First-principles data

1. CsK2OsO4 in I-4m2, #119: r2SCAN meta-GGA E_form -1.5 eV atom⁻¹